DFT (PBE) gives ordered Cd₀.₅Hg₀.₅Te (space group No. 156) (sheared by +5.4% between the [11-20] and [1-100] axes) a mean distance to the nearest neighbour of 2.863 Å, a shortest distance from Hg to its first shell of neighbours of 2.864 Å and a longest distance from Hg to its first shell of neighbours of 2.894 Å.